Simulation summary

Within rev-vdW-DF2, palladium ditelluride(10-10) (#164) (thickness t = 17.7 Å) (remark: doubtful: it includes the strain energy of another functional's geometry) is found to have a surface energy per unit area of 0.69 J m⁻².
A Pd-for-Pt substitution (Pd_Pt) in Pt2Al3 (#164) (1/12 substitution) was studied in GGA-PBEsol, where its substitution energy equals 0.51 eV.
ordered W0.5Mo0.5Ge0.5Si1.5(010) (#38) (thickness t = 6.8 Å) was studied in vdW-DF-cx, where its work function equals 4.44 eV.
A Zn-for-Ga substitution (Zn_Ga) in ordered In0.5Ga0.5AlO3 (#146) (1/4 substitution) was studied in GGA-PBEsol, where its lattice constant a equals 5.028 angstrom, its cell length c equals 13.34 angstrom, its mean dopant–neighbour distance over the 6 closest atoms equals 2.086 angstrom and its relative variation of the volume per atom equals 0.268 %.
rock-salt zirconium nitride(110) (#225) (thickness t = 9.8 Å) was studied in GGA-PBEsol, where its density of states N(E) averaged over approximately EF ± 0.2 eV equals 0.324 states/eV per atom.
A neutral Si interstitial in SnSi3 (P-4m2) (32-atom cell, Sn-rich) was studied in SevenNet-0 (machine-learned potential), where its E_form equals 1.84 eV.
Within DFT-LDA, a film, in (110) orientation, of Li2AgPb (t ≈ 9 Å, outermost Pb atoms replaced with Na) is found to have a density of states N(E) averaged over approximately EF ± 0.2 eV of 0.389 states/eV per atom.
HfMoAs2(010) (#44) (thickness t = 7.1 Å) was studied in GGA-PBEsol, where its density of states N(E) averaged over approximately EF ± 0.2 eV equals 0.703 states/eV per atom.
Within r²SCAN, silicon(111) (hydrogen-terminated film, 6.3 Å thick) is found to have a CBM depth below vacuum of 3.43 eV.
C substituting for N (next to 3 In and 3 Sc) in Sc2InN3 (P-3m1) (1 in 12) was studied in MACE-MPA-0+D3(BJ) (machine-learned potential), where its substitution energy equals 2.86 eV.
A neutral Sb-on-In antisite (site 2 of 3) in In3Al2As2Sb3 (Imm2) (30-atom cell, from the pure elements) was studied in GGA-PBE, where its E_form equals 1.41 eV.
Within SCAN, Bi3Y2LuO9 (#157) is found to have a calculated band gap of 2.51 eV.
Within PBE+D3(BJ), BiSbSe3 (#160) is found to have an elastic stiffness c44 of 29.90 GPa.
CdMnTe2 (P-3m1) was studied in DFT-LDA, where its net spin moment equals 1.06 μB per atom.
Hf8Al3Ge (P422) was studied in GGA-PBEsol, where its density of states N(E) averaged over approximately EF ± 0.4 eV equals 0.839 states/eV per atom.
A 2D sheet of silver(II) fluoride (#14) (2-layer slab) was studied in PBE+D4, where its density of states N(E) averaged over approximately EF ± 0.2 eV equals 0.631 states/eV per atom.
Within PBE+D4, the (010) surface of Si2N2O (Cmc21) (5.5 Å film) is found to have a CBM depth below vacuum of 3.75 eV.
Within HSE06@PBE, a 2D sheet of ordered In0.5Ga0.5Se0.5Te0.5 (#8) (2-layer slab) is found to have an ionisation energy of 5.50 eV.
CdFeO2 (I4122) was studied in GGA-PBE, where its calculated band gap equals 0.00 eV.
ordered Sn0.25Ge0.75 (#186) was studied in GGA-PBEsol, where its lattice constant a equals 4.167 angstrom and its cell length c equals 13.68 angstrom.
Within rVV10, a sheet of SnO (Pnma) (4 layers) is found to have an ionisation energy of 5.07 eV. When SnO (P4/nmm) is measured, the ionisation energy is 4.65 eV (film, p-type, measured in air, photoelectron spectroscopy in air).
Neutral Ga on the In site (Ga_In) (site 2 of 3) in In3Ga4As7 (#8) (42-atom cell, μi = μi(pure element)) was studied in GGA-PBE, where its E_form equals -0.31 eV.
AgBiO3 (R-3) was studied in r²SCAN (remark: doubtful), where its density of states N(E) averaged over approximately EF ± 0.4 eV equals 0.201 states/eV per atom.
6H-ZnS (P63mc) was studied in GGA-PBE, where its lattice constant a equals 3.846 angstrom and its cell length c equals 18.87 angstrom. When it is measured, a = 3.821, c = 18.73 Å (6H).